At the transition-state theory on rev-vdW-DF2//r2SCAN+rVV10 level, the reaction Hf(OtBu)4 → C16H35HfO4* + H* (by C-H scission; Hf(OtBu)4 = tetrakis(tert-butoxo)hafnium) at a full inhibitor layer of acetic acid (bound by AcOH → C2H3O2* + ½ H2; 7.6 per nm²), less one molecule per cell, on pristine Ru(0001) (A = 1.57 nm², P = 10 Pa) (remark: not checked against measurements; assumes that the H is carried off; with estimated vibrations) shows a log10 of the net rate per site in s⁻¹ at 150 °C, ignoring competing reactions of -23.0, a log10 of the net rate per site in s⁻¹ at 250 °C, ignoring competing reactions of -19.7 and a log10 of the net rate per site in s⁻¹ at 350 °C, ignoring competing reactions of -17.5.
According to PW6B95-D3(BJ)//ωB97X-D3(BJ), the entrance-channel complex of the gas-phase AlCl3 + N2H4 → Al(NH2NH)Cl2 + HCl protolysis (total electron spin 0) (remark: not checked against measurements) has a H − H(separated reactants) at 298 K of -160.9 kJ mol⁻¹.
At the RPBE//r2SCAN+rVV10 level, the etch step Cl(g) → Cl (on its neighbour Si), with the surface's Ge-Si (the named bond) parted (the first reaction of Cl• near the Ge-Si dimer bond of (*Si)2(*SiCl)GeCl; Ge in place of the reacting Si atom) on Si(100)-(2×1) slab fully Cl-capped at the dimers, one Cl per dimer atom (1.18 nm² surface cell) (remark: r2SCAN+rVV10 missed its lab check on barriers; another bond may react more easily; its electronic state is in doubt; semilocal DFT tends to lower or remove radicals' barriers; the etchant has already bound at the start; the path was followed in a higher electronic state; the saddle covers only part of the step; the saddle may be that of another motion) shows a transition-state energy relative to the final state, ETS − EFS of 0.40 eV.
According to r2SCAN+rVV10, the reaction Si-O + HF → Si-F + H-O of one molecule with one Si-O bond in amorphous Si4O5N2 (at one 1.64 Å bond picked for a low transition state, with the attacked Si bonded to 3 O and 1 N, and the leaving O to 2 Si at an angle of 94° to the bond, with the molecule beside it, before it reacts) (remark: a learned potential made the glass) has a r(Si_attacked–O_leaving) of 1.66 Å, a r(Si_attacked–F_molecule) of 3.18 Å, a F–H distance (F from the molecule, H the transferred atom) of 0.96 Å and an interatomic distance between the departing O and the migrating H of 1.62 Å.
At the HSE06-D3//r2SCAN+rVV10 level, Hf(NMe2)4 adsorbed on fluorinated rutile TiO2(110), with 5.2 terminal F and 5.2 bridging F per nm² (coverage 0.87 per nm², reacted: its Hf on 2 F, rearranged, and in the adsorbate 1 Hf-N and 1 C-H bonds opened and 1 N-H and 1 C-N bonds formed) (remark: not checked against measurements; electrons probably enter the slab's conduction band, so it's sensitive to the cell and method; depends on the slab's thickness; the surface is metastable, as it has a lower form; other products may be lower) shows a reactive adsorption energy from the gas (negative if exothermic) of -4.28 eV.
At the r²SCAN level, W in #229 (constant hydrostatic P = 8 GPa, tension ∥ [100], other σij relaxed, σ and ε referenced to the state under P alone) shows a true stress in tension at 15% strain of 34.6 GPa and a true stress in tension at 17.5% strain of 33.9 GPa.
According to transition-state theory on r2SCAN+rVV10, the reaction La-O-H* + HfCl4 → La-O-HfCl3* + HCl (next cycle's ligand exchange; following O-H* + LaCp3 → O-La(C5H5)2* + CpH and then O-La(C5H5)2* + H2O → O-La(C5H5)(OH)* + CpH and then O-La(C5H5)(OH)* + H2O → O-La(OH)2* + CpH; the grafted La is bonded to two O and two OH of the surface) on α-cristobalite SiO2(101) with single silanols (one OH per surface Si) at 4.9 per nm² (1.63 nm² surface cell) (remark: this method missed its lab check on barriers; a higher saddle may lie on the way; a lower path may exist; other bonds change too; the products lie above the transition state; the reference surface relaxed to a lower form) has a log10 of the surface reaction rate constant in s⁻¹, starting from the adsorbed state, at 100 °C of -12.0, a log10 of the surface reaction rate constant in s⁻¹, starting from the adsorbed state, at 200 °C of -6.6, a log10 of the surface reaction rate constant in s⁻¹, starting from the adsorbed state, at 300 °C of -3.1 and a log10 of the surface reaction rate constant in s⁻¹, starting from the adsorbed state, at 400 °C of -0.7.
According to transition-state theory on rev-vdW-DF2//r2SCAN+rVV10 (no better than guessing on published processes), the initial uptake of HfCl4 after the inhibitor trichloro(propyl)silane (100 Pa; a full layer wherever it stays) on clean Cu(111) surface versus an a-SiO2 surface with 4.1 OH groups per nm² (precursor pressure of 10 Pa) (remark: this method missed its lab check on sticking probabilities; first steps on ideal surfaces, not a film's selectivity; one patch of a glass that a learned potential made; the limits are for a further step that takes 1 s or no time; the slab has a lower form; this approach missed its lab check on selectivity) has a lower limit of log10 r_uptake(Cu(111)) − log10 r_uptake(SiO2) at 150 °C of -8.7, a lower limit of log10 r_uptake(Cu(111)) − log10 r_uptake(SiO2) at 250 °C of -9.8, a lower limit of log10 r_uptake(Cu(111)) − log10 r_uptake(SiO2) at 350 °C of -10.1, an upper limit of log10(R_Cu(111)/R_SiO2) for uptake at 150 °C of 0.1, an upper limit of log10(R_Cu(111)/R_SiO2) for uptake at 250 °C of 0.4 and an upper limit of log10(R_Cu(111)/R_SiO2) for uptake at 350 °C of 0.9.
According to scalar-relativistic CCSD(T), an isolated pair of neutral Li and Si atoms (lowest electronic state found, classical scattering by the repulsive part of the potential, by centre-of-mass energy) (remark: not checked against measurements) has a transport cross section at 100 eV of 1.36 Å², a transport cross section at 300 eV of 0.650 Å², a transport cross section at 1000 eV of 0.219 Å² and a transport cross section at 3000 eV of 0.0659 Å².
According to r2SCAN+rVV10//rev-vdW-DF2, the decomposition of chemisorbed or physisorbed SiH2Cl2 to surface-bound SiH2Cl and Cl on Co/Si-terminated CoSi(100) (remark: the same calculation in rev-vdW-DF2 missed its lab check; it probably has a faster way to split; the slab's lower magnetic state isn't used) has an intrinsic activation energy of the surface step, from the adsorbed reactant of 0.46 eV and an apparent activation energy relative to the gas-phase reactant of -1.42 eV.
At the ωB97M-V//ωB97X-D3(BJ) level, the gas-phase dissociation Ru(EtCp)(CO)⁺ → Ru(EtCp) + CO⁺ (remark: not checked against measurements) shows a D(0 K) of 10.22 eV.
According to RPBE on r2SCAN geometries, Pt incorporated on the C sublattice (PtC) in TaC in #225 (rich limits from the elemental reference phases or the onset of spontaneous vacancy formation, neglecting secondary compound phases) (remark: not checked against measurements) has a heat of solution of bulk platinum at the Ta-rich limit of 3.62 eV and a heat of solution of bulk platinum at the C-rich limit of 4.03 eV.
According to rev-vdW-DF2, solid Mo(C11H14)(CO)3 (C11H14 has SMILES CC1Cc2ccccc2C1C) (molecular crystal, space group P212121, 4 formula units per primitive cell, hypothetical packing copied from the Cr analogue) has a D_calc of 1.633 g/cm3, a smallest lattice constant of 7.390 Å, an intermediate lattice parameter of 9.883 Å and a largest unit cell dimension of 18.171 Å.
According to B2GP-PLYP-D3(BJ)//ωB97X-D3(BJ), the gas-phase ion-pair formation e⁻ + 1,3-C4H6 → CH2CHCCH2⁺ + H⁻ + e⁻ (parent molecule: 1,3-butadiene) (remark: not checked against measurements) has a thermodynamic threshold (T = 0 K) of 11.12 eV.
According to DD-PBE0, interstitial H in amorphous InGaZnO4 of low density (5.24 g/cm³) (168-atom sample no. 1) (remark: a learned potential made the glass; the activation energy is too high, to judge by measurements) has a long-range diffusion barrier relative to the most stable site, q = +1 of 1.23 eV.
According to ωB97M-V/SMD//B3LYP-D4, the transition state in the aqueous cleavage of the Ga-O bond of Ga(OH)F(H2O)-OGa(OH)2(H2O) (a cluster model of Ga2O3) by water (3 further explicit waters, in pure water, hydrolysis; at this point: Ga-O breaks) has a Ga(central)–O(leaving) Wiberg index of 0.10, a net atomic charge of the gallium centre from intrinsic atomic orbitals of 1.40 e and a charge of the departing O atom in the intrinsic atomic orbital basis of -0.89 e.
According to r2SCAN-D4//ωB97X-D3(BJ), gaseous TaCl3I (name: trichloroiodotantalum) (remark: not checked against measurements) has a vertical IP of 7.15 eV, an IE_ad of 6.87 eV and an AEA of 1.91 eV.
According to r2SCAN+rVV10, the band of the symmetric C-H stretch of CH3 bonded to C (one mode per cell) at the reacting site after the step OH* + EtSH → SEt* + H2O on hydroxylated monoclinic HfO2(-111), with 2.3 terminal OH and 2.3 bridging OH per nm² (1.3 nm² cell) (remark: not checked against measurements; the product may have lower forms) has an IR intensity per cell with the field normal to the surface of 1.7 km/mol.
At the transition-state theory on PBEsol with r2SCAN+rVV10's prefactor level, a Zn adatom on Mo(110) (remark: the same calculation in r2SCAN+rVV10 missed its lab check on barriers) shows an adatom hop rate per path along the easy diffusion direction at 25 °C of 1.4e+08 s⁻¹, an adatom hop rate per path along the easy diffusion direction at 100 °C of 9.4e+08 s⁻¹, an adatom hop rate per path along the easy diffusion direction at 250 °C of 8.3e+09 s⁻¹ and an adatom hop rate per path along the easy diffusion direction at 400 °C of 2.8e+10 s⁻¹.
At the r²SCAN level, diffusion of interstitial Cl in wurtzite GaN in #186 (path: the lowest for long-range travel, charge +1) (remark: not checked against measurements) shows an E_mig of 1.02 eV.
At the HSE06 on r2SCAN+rVV10 geometries level, the 4-cation-layer free-standing (0001) slab of hexagonal wurtzite AlN (P63mc) (2×2 supercell, 3 OH⁻ adsorbed on the positive surface and as many H⁺ on the negative surface per 33 Å² cell) (remark: this method missed its lab check; sensitive to the arrangement of H; the k-mesh can miss a band edge) shows a bulk-referenced ionization potential of the positively polarized surface of 6.18 eV and a depth of the bulk valence band maximum below the vacuum level of the negative polar face of 4.97 eV.
At the r2SCAN + dilute-defect thermodynamics level, Al5W in P6322 (0.2 at.% excess W) (remark: this method missed its lab check on diffusion in compounds; a lower path may exist; may depend on the cell's size) shows an effective activation energy for W interstitial-mediated diffusion in the basal plane at 300 °C (formation + migration) of 6.02 eV.
According to B2GP-PLYP-D3(BJ)//ωB97X-D3(BJ), the gas-phase dissociative electron attachment e⁻ + ZrF(NH2) → Zr(NH2)⁻ + F (remark: not checked against measurements; a ground state's spin is unsure; spin-contaminated) has a thermodynamic threshold (T = 0 K) of 6.28 eV.
At the r2SCAN on r2SCAN+rVV10 geometries level, a surface Si atom (bonded to 3 Co and 2 Si, and to O of the adsorbate; level with the adsorbate-free surface's top heavy atom) beside reacted SOCl2 (split into OS (on Co and Si) and 2 × Cl (on Co and Si)) on CoSi2(111) (bare, Si-Co-Si termination) (adsorbate coverage of 0.91 per nm²) (remark: other products may be lower) shows a Q_Bader of Si (ground state) of 1.18 e and a net Bader charge of the core-ionized silicon atom, core-hole charge included of 0.35 e.
At the scalar-relativistic Hartree-Fock level, an isolated pair of neutral Zn and Cs atoms (lowest electronic state found, spin-unrestricted) (remark: unlike r2SCAN's) shows a number of excess majority-spin electrons at a distance of 1.3 Å of 3, a number of excess majority-spin electrons at a distance of 1.4 Å of 3, a number of excess majority-spin electrons at a distance of 1.5 Å of 3 and a number of excess majority-spin electrons at a distance of 1.6 Å of 3.
At the HSE06 on r2SCAN geometries level, 4H-SiC (P63mc) with Bi on 2.78% of the C sites (1.3×10²¹ cm⁻³) (periodic array of neutral dopants, site beside 4 Si (hexagonal), at the undoped r2SCAN lattice, site symmetry 3m, no spin-orbit coupling) (remark: not checked against measurements; another form is close in energy, and other methods may prefer it; one dopant per cell can't show mixed charge states; dopant states pin the Fermi level, so the carrier count is an estimate) shows a number of free electrons per dopant atom of 0.90.
According to transition-state theory on optB88-vdW//r2SCAN+rVV10, the reaction Ru(chd)(CO)3 → Ru(chd)(CO)2* + CO* (Ru(chd)(CO)3 = tricarbonyl(1,3-cyclohexadiene)ruthenium) at a full inhibitor layer of butanethiol (bound by BuSH → C4H9S* + ½ H2; 5.6 per nm²), less one molecule per cell, on bare TiN(100) (1.78 nm² cell, gas at 10 Pa) (remark: not checked against measurements; an upper limit; from a constrained structure, not a true saddle; the final products' energy is unknown; the inhibitors move aside, over an unknown barrier; the reference layer relaxed to a lower form; the true top may be higher; with estimated vibrations) has a log10 of the net rate per site in s⁻¹ at 150 °C, ignoring competing reactions of -25.5, a log10 of the net rate per site in s⁻¹ at 250 °C, ignoring competing reactions of -21.2 and a log10 of the net rate per site in s⁻¹ at 350 °C, ignoring competing reactions of -18.2.
At the ωB97M-V/SMD//B3LYP-D4 with no outer waters level, [Cu(C6H4NO2)(H2O)4]+ (solvent: water) (octahedral, doublet, ligand bound by 1 carboxyl O and 1 ring N; ligand, in any protonation state: picolinate) shows an intrinsic atomic orbital partial charge on copper of 1.42 e, an intrinsic atomic orbital charge on the picolinate ligand of -0.68 e, a mean IAO charge of the aqua ligands of 0.07 e, an intrinsic atomic orbital (IAO) charge of the most positive hydrogen of 0.439 e and a Cu atomic spin density of 0.75.
At the LDA level, wurtzite AlN with In on 25% of the cation sites, with the dopants confined to every second basal plane (stress-free, Al36In12N48 cell, uniform polarization reversal through the layered hexagonal structure) (remark: the same calculation in r2SCAN+rVV10 missed its lab check; real films switch at far lower fields) shows an Ec (intrinsic, max. path slope, forward) of 38.7 MV/cm and an intrinsic switching field from the maximum slope of the energy path, backward of 38.6 MV/cm.
At the HSE06 on r2SCAN+rVV10 geometries level, Si substituting for Zr at the 180° domain wall on (100) in ferroelectric orthorhombic (Pca2_1) ZrO2 (with the tetragonal pattern reversed and the polar layers in register, charge 0, defect at (0, 0, 0) of the non-polar parent's cell, one defect per 51 Å² of wall, wall moving with oxygen crossing the cation plane) (remark: not checked against measurements; the defect partly reverses its neighbours; the wall slides freely from some places; a well on the path isn't counted) shows an overall DW propagation barrier across the defect site (easier direction) of 0.861 eV and an overall migration barrier of the domain wall past the defect in the harder direction of 0.892 eV.
At the optB86b-vdW on r2SCAN geometries level, Ga diffusion via vacancies in NiSi in #62 (at a Si lattice site with a paired Si vacancy, cell axes ordered b < a < c, rich limits bounded by the pure elements or by spontaneously forming vacancies, no competing compounds included) (remark: the same calculation in r2SCAN missed its lab check; an upper bound; diffusion in real samples may be far faster) shows a diffusion activation energy at the equilibrium vacancy concentration under Ni-rich conditions of 2.30 eV and a diffusion activation energy at the equilibrium vacancy concentration under Si-rich conditions of 3.28 eV.
According to DD-PBE0 on r2SCAN geometries, an added lithium atom in amorphous silicon oxycarbide with 9% C and no H (charge q = +1, EF − E_VBM = Eg/2, mean of the per-cell minimum-energy sites) (remark: not checked against measurements; the glass is a bond-switching model) has a solution energy relative to an isolated Li atom of -3.47 eV.